DFT-r2SCAN predicts that As<sub>S</sub> (next to 4 Bi) in Bi<sub>2</sub>SrS<sub>4</sub> (Cmcm) (1 out of 16) has a total magnetic moment per cell of 1 Bohr magnetons. r2SCAN+rVV10 gives Co<sub>Cr</sub> in CrScNa<sub>2</sub>Se<sub>4</sub> (P2/m) (1 out of 4) a total magnetic moment per cell of 11 Bohr magnetons and a maximum spin magnetic moment on a single atom of 3.089 Bohr magnetons. DFT-PBEsol gives V substituting for Hf (next to 2 S and 4 Se) in a sheet of Hf2Zr3S7Se3 (1 in 4) (remark: doubtful: the cell isn't fully relaxed) a total magnetic moment per cell of 1 Bohr magnetons and a maximum spin magnetic moment on a single atom of 0.964 Bohr magnetons. DFT-r2SCAN predicts that Se<sub>Cl</sub> (4-fold site) in MgH<sub>2</sub>OCl<sub>2</sub> (Pnma) (12.5% Se-doped) (remark: doubtful: the moment doesn't fit the electron count, so bands are partly filled on this k-mesh) has a total magnetic moment per cell of 0.668 Bohr magnetons and a maximum spin magnetic moment on a single atom of 0.378 Bohr magnetons. vdW-DF-C09 gives Hg<sub>Ag</sub> (8-fold site) in AlZnAg<sub>2</sub>F<sub>7</sub> (Imma) (1 out of 8) (remark: doubtful) a total magnetic moment per cell of 0.072 Bohr magnetons and a maximum spin magnetic moment on a single atom of 0.035 Bohr magnetons. mBJ gives Au<sub>Mg</sub> in Zn<sub>2</sub>BeMgO<sub>4</sub> (I-42m) (1 out of 4) a total magnetic moment per cell of 1 Bohr magnetons and a maximum spin magnetic moment on a single atom of 0.384 Bohr magnetons. DFT-PBEsol gives neutral Va<sub>Al</sub> (site 4 of 7) in Al<sub>7</sub>P<sub>2</sub>As<sub>3</sub>Sb<sub>2</sub> (R3m) (supercell of 56 atoms) (remark: doubtful: the moment doesn't fit the electron count, so bands are partly filled on this k-mesh) a total magnetic moment per cell of 0.691 Bohr magnetons and a maximum spin magnetic moment on a single atom of 0.142 Bohr magnetons. DFT-PBEsol gives neutral Mn<sub>Ti</sub> in MnTiO<sub>4</sub> (P2/c) (supercell of 24 atoms) (remark: not the ground state) a total magnetic moment per cell of 15 Bohr magnetons and a maximum spin magnetic moment on a single atom of 2.505 Bohr magnetons. mTASK predicts that Ca4Al5NiO13 (P1) (close pair) has a total magnetic moment per cell of 6 Bohr magnetons and a maximum spin magnetic moment on a single atom of 2.097 Bohr magnetons. r2SCAN+D3(BJ)-ATM predicts that neutral Va<sub>F</sub> in RuFrF<sub>6</sub> (R-3m) (supercell of 24 atoms) has a total magnetic moment per cell of 8 Bohr magnetons and a maximum spin magnetic moment on a single atom of 1.832 Bohr magnetons. DFT-r2SCAN predicts that Nb<sub>Mo</sub> (site 2 of 2) in alpha-MoNiO<sub>4</sub> (C2/m) (25% Nb-doped) has a total magnetic moment per cell of 7 Bohr magnetons and a maximum spin magnetic moment on a single atom of 1.644 Bohr magnetons. WC predicts that Ti<sub>Y</sub> in MoY<sub>6</sub>O<sub>12</sub> (R-3) (1 out of 12) has a total magnetic moment per cell of 0.999 Bohr magnetons. DFT-PBEsol gives Si substituting for Li (site 3 of 3) in Li7TaO6 (R3) (3.57% Si) a total magnetic moment per cell of 1 Bohr magnetons. HLE16 gives Pd substituting for Be in zinc-blende BeS (F-43m) (1 in 27) a total magnetic moment per cell of 1.997 Bohr magnetons and a maximum spin magnetic moment on a single atom of 0.793 Bohr magnetons. DFT-PBEsol predicts that Cd<sub>Ti</sub> in LiNbO3-type TiZnO<sub>3</sub> (1 out of 8) has a total magnetic moment per cell of 2 Bohr magnetons and a maximum spin magnetic moment on a single atom of 0.207 Bohr magnetons. r2SCAN+D3(BJ) gives neutral Hg<sub>S</sub> (next to 3 Cd and 1 Hg) in ordered Cd<sub>0.875</sub>Hg<sub>0.125</sub>S<sub>0.25</sub>Se<sub>0.75</sub> (P3m1) (supercell of 32 atoms) a total magnetic moment per cell of 0.000 Bohr magnetons and a maximum spin magnetic moment on a single atom of 0.000 Bohr magnetons. vdW-DF-C09 gives Cu<sub>Cr</sub> in CrBaS<sub>2</sub> (P4/nmm) (1 out of 8) a total magnetic moment per cell of 3.031 Bohr magnetons and a maximum spin magnetic moment on a single atom of 3.516 Bohr magnetons. DFT (LDA) predicts that Sb<sub>Se</sub> (site 5 of 5) in ordered GaTe<sub>0.375</sub>Se<sub>0.625</sub> (P3m1) (6.67% Sb-doped) (remark: doubtful) has a total magnetic moment per cell of 0.070 Bohr magnetons and a maximum spin magnetic moment on a single atom of 0.031 Bohr magnetons. DFT-r2SCAN predicts that As<sub>Te</sub> (next to 1 Bi and 5 Sb) in a sheet of BiSb<sub>3</sub>Se<sub>4</sub>Te<sub>2</sub> (1 out of 4) (remark: doubtful: the moment doesn't fit the electron count, so bands are partly filled on this k-mesh) has a total magnetic moment per cell of 0.768 Bohr magnetons and a maximum spin magnetic moment on a single atom of 0.107 Bohr magnetons. rVV10 gives O<sub>F</sub> (site 3 of 5) in HPb<sub>2</sub>PF<sub>10</sub> (P-1) (5% O-doped) a total magnetic moment per cell of 1 Bohr magnetons and a maximum spin magnetic moment on a single atom of 0.905 Bohr magnetons. DFT-r2SCAN predicts that Mn<sub>Co</sub> in GaCoMo (F-43m) (1 out of 8) (remark: doubtful: the moment doesn't fit the electron count, so bands are partly filled on this k-mesh) has a total magnetic moment per cell of 0.888 Bohr magnetons and a maximum spin magnetic moment on a single atom of 1.160 Bohr magnetons. AM05 predicts that a neutral In vacancy (site 3 of 5) in In2PAs (Pmm2) (32-atom cell) (remark: doubtful) has a total magnetic moment per cell of 0.937 Bohr magnetons. r2SCAN+D3(BJ) predicts that As<sub>Se</sub> (site 1 of 2) in ordered MoS<sub>1.5</sub>Se<sub>0.5</sub> (R3m) (1 out of 6) (remark: doubtful) has a total magnetic moment per cell of 0.250 Bohr magnetons and a maximum spin magnetic moment on a single atom of 0.047 Bohr magnetons. BLYP predicts that a neutral Al antisite on the Bi site in AlBiO₄ (Cmmm) (periodic cell with 24 atoms) has a total magnetic moment per cell of 0.000 Bohr magnetons and a maximum spin magnetic moment on a single atom of 0.000 Bohr magnetons.